DFT results

Y8P4TeSe3 (space group Imm2) was studied in DFT-r2SCAN, where its average volume per atom equals 24.3 Å3/atom.